Crystal	Symmetry	Theory	Result
RbNaCd₂Br₆	#146	r²SCAN+rVV10	first-neighbor distance r(Cd–Br) 2.74 Å; first-neighbor distance r(Na–Br) 3.04 Å; first-neighbor distance r(Rb–Br) 3.26 Å
ScCuZn₃	#11	r2SCAN	first-neighbor distance r(Cu–Zn) 2.41 Å; first-neighbor distance r(Sc–Cu) 2.69 Å
C28H34N8O4Se2	P-1	r²SCAN+rVV10	first-neighbor distance r(H–N) 1.03 Å; first-neighbor distance r(C–H) 1.08 Å; first-neighbor distance r(C–O) 1.23 Å; first-neighbor distance r(C–N) 1.29 Å; first-neighbor distance r(C–Se) 1.91 Å
Ba2Bi3	P4/mbm	r²SCAN+rVV10	shortest Bi–Bi bond length 3.13 Å; first-neighbor distance r(Ba–Bi) 3.51 Å